Computed values

Q: What does GGA-PBEsol give for Mg2GeO4 (Fddd)?
A: The heat of formation is -2.3 eV atom⁻¹.

Task: estimate the HSE result for Ni2Ge (P63/mmc) ((11-20) biaxial strain, ε = +0.5%).
Answer: computed energy band gap 0.0 eV

Task: estimate the MS-PBEl result for AlGa3SbP3 (Pm).
Answer: reciprocal of the direction-averaged inverse hole effective mass 0.197 m_e

Task: estimate the SCAN result for V2CdMgO7 (C2) (remark: doubtful: it includes the strain energy of another functional's geometry).
Answer: enthalpy of mixing ΔH_mix from the C2/m end members Cd2V2O7 and Mg2V2O7 0.931 meV/atom

Task: estimate the LDA result for Rb2ZrBr6 (Fm-3m).
Answer: computed energy band gap 2.6 eV

Task: estimate the PET-MAD-S 1.6 (machine-learned potential) result for Ti4VMo3C4 (R3m).
Answer: heat of formation -0.6 eV atom⁻¹

Task: estimate the PBEsol+SOC result for Au3Ti2Mg (P4/mmm) (remark: doubtful).
Answer: total magnetic moment per atom 0.3 μ_B/atom

Task: estimate the AM05 result for LaSb2O4I (P4/mmm).
Answer: volume per atom 18 A^3/atom